At the r²SCAN+rVV10 level, the etch step (*N)3SiF + HF(g) → (*N)2SiF2 + *NH (HF breaking the Si-N back bond) on amorphous Si3N4 with 4.3 × 10¹⁴ F/cm² and 4.3 × 10¹⁴ NH/cm² (central Si with r(Si–F) = 1.58 Å and r(Si–N) = 1.73, 1.77, 1.80 Å before reaction, scissile bond 1.80 Å, A_cell = 1.16 nm²) (remark: one patch of a glass that a learned potential made; one site of one small amorphous model; the surface is metastable, as it has a lower form) shows a net charge on the reacting Si atom at the transition state from Hirshfeld population analysis of 0.53 e, a net charge on the reacting F atom at the transition state from Hirshfeld population analysis of -0.16 e and a net charge on the reacting H atom at the transition state from Hirshfeld population analysis of 0.09 e. According to PBE0-D3(BJ)/SMD//B3LYP-D4 with no outer waters, the aqueous conversion of [MoO3F(H2O)]⁻ (distorted trigonal bipyramidal, singlet) to [MoO3F]⁻ (tetrahedral, singlet) (water gained or lost referenced to the liquid) (remark: not checked against measurements) has a standard ΔG at 25 °C of -19.4 kJ/mol. According to DD-PBE0 on HSE06 geometries, the fluorine-aluminum pair (F_i–Al_Si) in α-quartz silicon dioxide (charge +1, spin 1/2, about C1 symmetry, nucleus: Si with 4 O at 1.60 to 1.62 Å, 3.63 Å from the atom with the most spin) (remark: a lower, rearranged state exists; HSE06, which gave the structure, may spread the hole too far; the isotropic part lacks core polarization) has a Fermi-contact hyperfine coupling a for silicon-29 of 9.05 MHz and an anisotropic part b of the silicon-29 hyperfine interaction (where A∥ = a + 2b) of -0.38 MHz. At the r²SCAN+rVV10 level, the reaction SiH2Cl2(g) → SiHCl2* + H* (dissociative adsorption) at the two atoms of one dimer (bare Ge and bare Ge) on otherwise H-covered Si(001)-2×1 (2.36 nm² cell) (remark: this method missed its lab check on barriers) shows an activation energy from the adsorbed state of 0.46 eV, a ΔE‡ measured from the infinitely separated reactants of 0.03 eV, a reverse barrier of 1.95 eV and a max(E_j − E_i) over all states i and later states j of the reaction path of 0.46 eV. According to r²SCAN + T-matrix and Boltzmann transport, fluorine substituting for oxygen in alpha-aluminum oxide (orientationally averaged, -1 charge state, F displaced on relaxation into an interstitial–vacancy-like pair, without phonon–carrier scattering) (remark: this method missed its lab check on dopants that give free carriers; the defect's scattering is probably a little low) has a phonon thermal conductivity at 300 K and a defect density of 1 × 10¹⁷ cm⁻³ of 39.5 W/(m K), a k_L (300 K, defect conc. 1e18 cm⁻³) of 39.2 W/(m K), a κ_L at 300 K with 1 × 10¹⁹ defects/cm³ of 37.1 W/(m K), a lattice thermal conductivity (LTC) with 1 × 10^20 defects/cm^3 at T = 300 K of 26.3 W/(m K) and a phononic thermal conductivity at 300 K with 1 × 10²¹ defects per cubic centimetre of 11.1 W/(m K). At the ωB97M-V/SMD//B3LYP-D4 level, the second transition state in the aqueous oxidation of the Si-H bond of Si(NH2)3-H (a cluster model of hydrogen-rich nitride or polysilazane) by HO2⁻ (3 further explicit waters, etchant at 1 mol/L, multistep oxidation; at this point: H-O forms, Si-H breaks, O-O breaks and H transfer) (remark: probably too high, as this functional overestimates saddles with a long O-O bond) shows a Si-H Wiberg bond order (bond to the leaving group) of 0.49, an intrinsic atomic orbital (IAO) charge on the Si center of 1.57 e and a q_IAO(leaving H) of -0.21 e. At the r²SCAN+rVV10//rev-vdW-DF2 level, the elementary step HCOOH* → COOH* + H* on CO-covered Ru(0001) with 9.8 preadsorbed CO per nm² (A = 1.02 nm²) (remark: not checked against measurements) shows a reaction energy with each species adsorbed separately of -0.05 eV. At the r²SCAN+rVV10 level, a surface Hf atom (bonded to 6 O, and to S of the adsorbate; 1.3 Å below the adsorbate-free surface's top heavy atom) beside reacted H2S (split into SH (on Hf) and H (on O)) on clean (-111) face of HfO2 in the monoclinic phase (adsorption density 0.76 nm⁻²) (remark: other products may be lower) shows a shortest Hf–O bond of 2.06 Å, a length of the longest hafnium–oxygen bond of 2.27 Å and a Hf–S bond length to the adsorbate of 2.57 Å.